{"compound": "Ga-doped antipolar orthorhombic Pbca Hf0.25Zr0.75O2 with 6.25% Ga on the cation sites and 1.56% charge-compensating O vacancies on the O sites", "system": "fully relaxed, single Zr23Hf7Ga2O63 SQS", "method": "r²SCAN", "remark": "not checked against measurements", "shortest edge of the pseudocubic cell [Å]": 5.028, "middle edge of the pseudocubic cell [Å]": 5.090, "longest edge of the pseudocubic cell [Å]": 5.239}
{"compound": "O dangling bond (one Al back-bond) near the a-Al2O3/1L-MoS2 interface", "system": "0.9 Å into the amorphous Al2O3 from interface 2, total charge 0, reaction: O-H → bare O + H on a nearby anion", "method": "HISS", "remark": "one path at one site in one model; the atom ends bonded to another, not bare; not checked against measurements", "reaction energy (final less initial state) [eV]": 3.57}
{"compound": "non-crystalline In–Ga–Zn oxide with [In]:[Ga]:[Zn] = 1:4:1", "system": "Ga atom (bonded to 4 O; 2.67 Å from the defect) at interstitial H (charge -1; as a hydroxyl; nearest metals Ga at 2.5 Å, Zn at 2.5 Å, Ga at 2.5 Å, Ga at 2.5 Å and Ga at 2.7 Å)", "method": "r²SCAN", "remark": "not checked against measurements; a learned potential made the glass; metals trap two of the electrons, and in HSE06 such forms are almost never as stable as charge +1; includes a lasting rearrangement of the glass; without the cell's charged background, about 0.2 eV higher per unit of positive charge; with the core hole its sign may differ", "initial-state Ga 1s binding-energy shift (relative to its element's mean in the defect-free film) [eV]": -0.35, "initial-state Ga 1s binding-energy shift (relative to the same atom without the defect) [eV]": 0.23}
{"compound": "HNMe2 adsorbed on Cu(100), with half a layer of Cl in fourfold hollows (c(2×2))", "system": "molecular adsorption, coverage 0.99 nm⁻²", "method": "r2SCAN+rVV10", "deformation energy of the surface [eV]": 0.00, "deformation energy of the adsorbate [eV]": 0.00, "interaction energy of the deformed adsorbate and surface [eV]": -0.32, "nonlocal dispersion term of the adsorption energy [eV]": -0.21}
{"compound": "Si-rich hydrogenated amorphous silicon nitride (a-SiN:H, 13 at.% H, Si52N56H16 supercell)", "system": "one Ar atom, lowest-energy interstitial site of one cell, centre 2.11 Å from the nearest pristine host atom, shortest contact with the host Ar···H 2.38 Å", "method": "PBE0-D3(BJ) on r2SCAN+rVV10 geometries", "remark": "not checked against measurements; the glass is a bond-switching model", "solution energy (from the free gas, negative if bound) [eV]": 0.26}
{"compound": "BeO", "space_group": "P6_3mc, hexagonal", "system": "wurtzite-type, stretched along [10-10] with transverse and shear stresses relaxed to zero", "method": "r²SCAN", "distance between the Be-O neighbours that the load stretches most (at 12.5% tensile strain) [Å]": 1.842, "distance between the Be-O neighbours that the load stretches most (at 13.2% tensile strain) [Å]": 1.863, "distance between the Be-O neighbours that the load stretches most (at 14.1% tensile strain) [Å]": 1.899, "distance between the Be-O neighbours that the load stretches most (at 14.6% tensile strain) [Å]": 1.919, "distance between the Be-O neighbours that the load stretches most (at 14.8% tensile strain) [Å]": 1.936, "distance between the Be-O neighbours that the load stretches most (at 15% tensile strain) [Å]": 1.947}
{"compound": "c-Si", "system": "As_Si-Cl_i complex, total spin moment of 1 μB in the +1 charge state and 0 μB in the 0 charge state, with a metastable structure in the 0 charge state", "method": "HSE06", "remark": "one charge is never the lowest (negative U); such energies were too low in their lab check", "vertical emission energy if radiative (electron capture at charge +1) [eV]": 0.14, "vertical photoionization energy (electron release from charge 0) [eV]": 0.64, "vertical emission energy if radiative (hole capture at charge 0) [eV]": 0.50, "vertical photoionization energy (hole release from charge +1) [eV]": 1.01}
{"compound": "2H-WSe2", "system": "N_Se-Ta_W complex, 2H polytype, at the measured lattice, charge 0, Cs symmetry, local vibrational mode: the 3rd highest of 4", "method": "r²SCAN", "share of the mode's kinetic energy (on the defect's N)": 0.97, "angle of the motion from the c axis (for the defect's N) [degrees]": 89}
{"compound": "Mn at the Σ13 (431)[-111] symmetric tilt grain boundary in bcc Mo", "system": "one solute atom per 1.01 nm²", "method": "r²SCAN", "remark": "not checked against measurements", "free-surface segregation energy from a substitutional site in bulk Mo (negative if bound) (solute at its most stable site on either fracture surface) [eV]": -0.88}
{"compound": "wurtzite AlN", "space_group": "P6_3mc, hexagonal", "system": "Ru_Al defect, charge -2, spin 3/2, about C3v symmetry, nucleus: Al with 4 N at 1.82 to 1.93 Å, 2.91 Å from the atom with the most spin, mean of 3 alike", "method": "HSE06", "remark": "the isotropic part lacks core polarization", "isotropic ²⁷Al hyperfine coupling a [MHz]": 2.96, "axial ²⁷Al hyperfine coupling b (A∥ = a + 2b) [MHz]": 0.66}
{"compound": "non-crystalline In–Ga–Zn oxide with [In]:[Ga]:[Zn] = 2:1:3", "system": "O atom (bonded to 1 In and 2 Zn at 1.86 to 2.04 Å), non-defective cell, melt-quench realization 3", "method": "LAK on r2SCAN geometries", "remark": "such values missed their lab check; a learned potential made the glass", "quadrupole coupling C_Q of ¹⁷O [MHz]": 4.48}
{"compound": "monoclinic HfO2", "space_group": "P2_1/c, monoclinic", "system": "Al_Hf-Cu_i complex, charge +1, spin 1/2, about C1 symmetry, nucleus: O with 1 Cu at 1.92 Å and 3 Hf at 2.12 to 2.18 Å, 1.92 Å from the atom with the most spin", "method": "DD-PBE0 on HSE06 geometries", "isotropic ¹⁷O hyperfine coupling a [MHz]": -27.9, "axial ¹⁷O hyperfine coupling b (A∥ = a + 2b) [MHz]": -14.2, "quadrupole coupling eQVzz/h of ¹⁷O [MHz]": -2.76, "net spin on the atom (in its Voronoi cell) [electrons]": 0.076}